First-principles data

- CoRuGaGe [F-43m, No. 216]: r2SCAN meta-GGA 11 component of the elastic stiffness tensor in Voigt notation 273 GPa, 12 component of the elastic stiffness tensor in Voigt notation 158 GPa, 44 component of the elastic stiffness tensor in Voigt notation 43.1 GPa
- Nb2CTeS [P3m1, No. 156]: r²SCAN+rVV10 11 component of the elastic stiffness tensor in Voigt notation 247 GPa, 12 component of the elastic stiffness tensor in Voigt notation 50.4 GPa, 13 component of the elastic stiffness tensor in Voigt notation 22.5 GPa, 33 component of the elastic stiffness tensor in Voigt notation 79.8 GPa, 44 component of the elastic stiffness tensor in Voigt notation 23.5 GPa, 14 component of the elastic stiffness tensor in Voigt notation 0.5 GPa
- K2UTe3 [C2/m, No. 12]: r²SCAN+rVV10 11 component of the elastic stiffness tensor in Voigt notation 48.1 GPa, 12 component of the elastic stiffness tensor in Voigt notation 15.0 GPa, 13 component of the elastic stiffness tensor in Voigt notation 16.6 GPa, 22 component of the elastic stiffness tensor in Voigt notation 48.1 GPa, 23 component of the elastic stiffness tensor in Voigt notation 16.7 GPa, 33 component of the elastic stiffness tensor in Voigt notation 37.6 GPa
- SrZnSn(PO4)2 [P-1, No. 2]: r2SCAN meta-GGA 24 component of the elastic stiffness tensor in Voigt notation -3.6 GPa, 25 component of the elastic stiffness tensor in Voigt notation -3.2 GPa, 26 component of the elastic stiffness tensor in Voigt notation -5.7 GPa, 34 component of the elastic stiffness tensor in Voigt notation 6.5 GPa, 35 component of the elastic stiffness tensor in Voigt notation -13.1 GPa, 36 component of the elastic stiffness tensor in Voigt notation -11.9 GPa
- EuPd2Si2 [I4/mmm]: r2SCAN meta-GGA 11 component of the elastic stiffness tensor in Voigt notation 175 GPa, 12 component of the elastic stiffness tensor in Voigt notation 69.1 GPa, 13 component of the elastic stiffness tensor in Voigt notation 92.8 GPa, 33 component of the elastic stiffness tensor in Voigt notation 185 GPa, 44 component of the elastic stiffness tensor in Voigt notation 65.7 GPa, 66 component of the elastic stiffness tensor in Voigt notation 36.4 GPa
- HoN [Fm-3m, No. 225]: r2SCAN meta-GGA 11 component of the elastic stiffness tensor in Voigt notation 370 GPa, 12 component of the elastic stiffness tensor in Voigt notation 84.0 GPa, 44 component of the elastic stiffness tensor in Voigt notation 136 GPa
- Ti3Co2Au [P4/mmm, No. 123]: r2SCAN meta-GGA 11 component of the elastic stiffness tensor in Voigt notation 228 GPa, 12 component of the elastic stiffness tensor in Voigt notation 88.2 GPa, 13 component of the elastic stiffness tensor in Voigt notation 138 GPa, 33 component of the elastic stiffness tensor in Voigt notation 220 GPa, 44 component of the elastic stiffness tensor in Voigt notation 79.4 GPa, 66 component of the elastic stiffness tensor in Voigt notation 63.9 GPa
- Ca2AgSi2 [C2/m, No. 12]: r2SCAN meta-GGA 11 component of the elastic stiffness tensor in Voigt notation 100 GPa, 12 component of the elastic stiffness tensor in Voigt notation 41.7 GPa, 13 component of the elastic stiffness tensor in Voigt notation 34.4 GPa, 22 component of the elastic stiffness tensor in Voigt notation 125 GPa, 23 component of the elastic stiffness tensor in Voigt notation 29.6 GPa, 33 component of the elastic stiffness tensor in Voigt notation 106 GPa
- CrSn2O5 [P-1, No. 2]: r²SCAN+U 45 component of the elastic stiffness tensor in Voigt notation -4.3 GPa, 46 component of the elastic stiffness tensor in Voigt notation 6.6 GPa, 56 component of the elastic stiffness tensor in Voigt notation 14.3 GPa
- FeNi5 [C2/m, No. 12]: r2SCAN meta-GGA 44 component of the elastic stiffness tensor in Voigt notation 61.3 GPa, 55 component of the elastic stiffness tensor in Voigt notation 133 GPa, 66 component of the elastic stiffness tensor in Voigt notation 135 GPa, 15 component of the elastic stiffness tensor in Voigt notation -33.8 GPa, 25 component of the elastic stiffness tensor in Voigt notation 21.4 GPa, 35 component of the elastic stiffness tensor in Voigt notation 15.9 GPa
- Zn2NiV3O8 [C2, No. 5]: r²SCAN+U 11 component of the elastic stiffness tensor in Voigt notation 279 GPa, 12 component of the elastic stiffness tensor in Voigt notation 135 GPa, 13 component of the elastic stiffness tensor in Voigt notation 127 GPa, 22 component of the elastic stiffness tensor in Voigt notation 281 GPa, 23 component of the elastic stiffness tensor in Voigt notation 141 GPa, 33 component of the elastic stiffness tensor in Voigt notation 303 GPa
- LuPdGa [Pnma, No. 62]: r2SCAN meta-GGA 44 component of the elastic stiffness tensor in Voigt notation 51.3 GPa, 55 component of the elastic stiffness tensor in Voigt notation 16.8 GPa, 66 component of the elastic stiffness tensor in Voigt notation 26.9 GPa
- Ca2AuP2 [C2/m, No. 12]: r2SCAN meta-GGA 46 component of the elastic stiffness tensor in Voigt notation -6.0 GPa
- FeNiSi [Pnma, No. 62]: r2SCAN meta-GGA 11 component of the elastic stiffness tensor in Voigt notation 198 GPa, 12 component of the elastic stiffness tensor in Voigt notation 147 GPa, 13 component of the elastic stiffness tensor in Voigt notation 111 GPa, 22 component of the elastic stiffness tensor in Voigt notation 276 GPa, 23 component of the elastic stiffness tensor in Voigt notation 127 GPa, 33 component of the elastic stiffness tensor in Voigt notation 354 GPa
- C10H16Li4N2O10 [P-1, No. 2]: r²SCAN+rVV10 11 component of the elastic stiffness tensor in Voigt notation 64.2 GPa, 12 component of the elastic stiffness tensor in Voigt notation 22.0 GPa, 13 component of the elastic stiffness tensor in Voigt notation 17.7 GPa, 22 component of the elastic stiffness tensor in Voigt notation 39.0 GPa, 23 component of the elastic stiffness tensor in Voigt notation 13.4 GPa, 33 component of the elastic stiffness tensor in Voigt notation 34.1 GPa
- C10H18N2O7Zn [P-1, No. 2]: r²SCAN+rVV10 44 component of the elastic stiffness tensor in Voigt notation 5.5 GPa, 55 component of the elastic stiffness tensor in Voigt notation 8.6 GPa, 66 component of the elastic stiffness tensor in Voigt notation 10.0 GPa, 14 component of the elastic stiffness tensor in Voigt notation 2.4 GPa, 15 component of the elastic stiffness tensor in Voigt notation 7.5 GPa, 16 component of the elastic stiffness tensor in Voigt notation 1.7 GPa
- BaPtBi2 [Cmmm, No. 65]: r²SCAN+rVV10 11 component of the elastic stiffness tensor in Voigt notation 113 GPa, 12 component of the elastic stiffness tensor in Voigt notation 25.8 GPa, 13 component of the elastic stiffness tensor in Voigt notation 20.2 GPa, 22 component of the elastic stiffness tensor in Voigt notation 69.9 GPa, 23 component of the elastic stiffness tensor in Voigt notation 53.8 GPa, 33 component of the elastic stiffness tensor in Voigt notation 127 GPa
- W5MoCr4 [P4/mmm, No. 123]: r2SCAN meta-GGA 11 component of the elastic stiffness tensor in Voigt notation 522 GPa, 12 component of the elastic stiffness tensor in Voigt notation 165 GPa, 13 component of the elastic stiffness tensor in Voigt notation 179 GPa, 33 component of the elastic stiffness tensor in Voigt notation 530 GPa, 44 component of the elastic stiffness tensor in Voigt notation 117 GPa, 66 component of the elastic stiffness tensor in Voigt notation 122 GPa
- ZrTiAs2 [P-3m1, No. 164]: r2SCAN meta-GGA 11 component of the elastic stiffness tensor in Voigt notation 190 GPa, 12 component of the elastic stiffness tensor in Voigt notation 82.5 GPa, 13 component of the elastic stiffness tensor in Voigt notation 92.6 GPa, 33 component of the elastic stiffness tensor in Voigt notation 217 GPa, 44 component of the elastic stiffness tensor in Voigt notation 115 GPa, 14 component of the elastic stiffness tensor in Voigt notation -5.8 GPa
- Sc2Ni3Pt3 [Pmmm, No. 47]: r2SCAN meta-GGA 44 component of the elastic stiffness tensor in Voigt notation 120 GPa, 55 component of the elastic stiffness tensor in Voigt notation 110 GPa, 66 component of the elastic stiffness tensor in Voigt notation 106 GPa
- quadruple perovskite NdCu3Fe4O12: r²SCAN+U 11 component of the elastic stiffness tensor in Voigt notation 349 GPa, 12 component of the elastic stiffness tensor in Voigt notation 139 GPa, 44 component of the elastic stiffness tensor in Voigt notation 104 GPa
- Ca2Ag3AsO6 [C2/m, No. 12]: r2SCAN meta-GGA 44 component of the elastic stiffness tensor in Voigt notation 9.5 GPa, 55 component of the elastic stiffness tensor in Voigt notation 14.1 GPa, 66 component of the elastic stiffness tensor in Voigt notation 41.2 GPa, 15 component of the elastic stiffness tensor in Voigt notation -1.1 GPa, 25 component of the elastic stiffness tensor in Voigt notation -0.9 GPa, 35 component of the elastic stiffness tensor in Voigt notation -9.5 GPa
- Cr2TaTe6 [C2/m, No. 12]: r²SCAN+rVV10 11 component of the elastic stiffness tensor in Voigt notation 34.9 GPa, 12 component of the elastic stiffness tensor in Voigt notation 18.7 GPa, 13 component of the elastic stiffness tensor in Voigt notation 19.3 GPa, 22 component of the elastic stiffness tensor in Voigt notation 77.4 GPa, 23 component of the elastic stiffness tensor in Voigt notation 17.4 GPa, 33 component of the elastic stiffness tensor in Voigt notation 71.5 GPa
- W2CoP3 [C2/m, No. 12]: r2SCAN meta-GGA 11 component of the elastic stiffness tensor in Voigt notation 413 GPa, 12 component of the elastic stiffness tensor in Voigt notation 147 GPa, 13 component of the elastic stiffness tensor in Voigt notation 107 GPa, 22 component of the elastic stiffness tensor in Voigt notation 269 GPa, 23 component of the elastic stiffness tensor in Voigt notation 139 GPa, 33 component of the elastic stiffness tensor in Voigt notation 388 GPa
- Sr3Zn4Ga2 [C2/m, No. 12]: r2SCAN meta-GGA 44 component of the elastic stiffness tensor in Voigt notation 30.2 GPa, 55 component of the elastic stiffness tensor in Voigt notation 16.2 GPa, 66 component of the elastic stiffness tensor in Voigt notation 27.6 GPa, 15 component of the elastic stiffness tensor in Voigt notation -13.1 GPa, 25 component of the elastic stiffness tensor in Voigt notation 5.3 GPa, 35 component of the elastic stiffness tensor in Voigt notation -13.3 GPa
- La3SbN [P63/mmc, No. 194]: r²SCAN+rVV10 11 component of the elastic stiffness tensor in Voigt notation 105 GPa, 12 component of the elastic stiffness tensor in Voigt notation 55.5 GPa, 13 component of the elastic stiffness tensor in Voigt notation 30.9 GPa, 33 component of the elastic stiffness tensor in Voigt notation 115 GPa, 44 component of the elastic stiffness tensor in Voigt notation 30.3 GPa
- ReC2O2I2 [R-3, No. 148]: r²SCAN+rVV10 15 component of the elastic stiffness tensor in Voigt notation -0.8 GPa
- Sc6Sn2O [P-3m1, No. 164]: r2SCAN meta-GGA 11 component of the elastic stiffness tensor in Voigt notation 157 GPa, 12 component of the elastic stiffness tensor in Voigt notation 58.3 GPa, 13 component of the elastic stiffness tensor in Voigt notation 42.6 GPa, 33 component of the elastic stiffness tensor in Voigt notation 164 GPa, 44 component of the elastic stiffness tensor in Voigt notation 43.7 GPa, 14 component of the elastic stiffness tensor in Voigt notation -2.7 GPa
- half-Heusler YPdBi [F-43m]: r2SCAN meta-GGA 11 component of the elastic stiffness tensor in Voigt notation 139 GPa, 12 component of the elastic stiffness tensor in Voigt notation 60.4 GPa, 44 component of the elastic stiffness tensor in Voigt notation 44.1 GPa
- SrPtGaAl2 [I4mm, No. 107]: r2SCAN meta-GGA 11 component of the elastic stiffness tensor in Voigt notation 144 GPa, 12 component of the elastic stiffness tensor in Voigt notation 28.3 GPa, 13 component of the elastic stiffness tensor in Voigt notation 64.0 GPa, 33 component of the elastic stiffness tensor in Voigt notation 145 GPa, 44 component of the elastic stiffness tensor in Voigt notation 49.2 GPa, 66 component of the elastic stiffness tensor in Voigt notation 37.8 GPa
- La5Pb3Se [P63/mcm, No. 193]: r2SCAN meta-GGA 11 component of the elastic stiffness tensor in Voigt notation 111 GPa, 12 component of the elastic stiffness tensor in Voigt notation 35.7 GPa, 13 component of the elastic stiffness tensor in Voigt notation 32.9 GPa, 33 component of the elastic stiffness tensor in Voigt notation 69.1 GPa, 44 component of the elastic stiffness tensor in Voigt notation 28.4 GPa
- HfZr4Zn [P4/mmm, No. 123]: r2SCAN meta-GGA 11 component of the elastic stiffness tensor in Voigt notation 135 GPa, 12 component of the elastic stiffness tensor in Voigt notation 48.2 GPa, 13 component of the elastic stiffness tensor in Voigt notation 93.7 GPa, 33 component of the elastic stiffness tensor in Voigt notation 113 GPa, 44 component of the elastic stiffness tensor in Voigt notation 60.5 GPa, 66 component of the elastic stiffness tensor in Voigt notation 30.8 GPa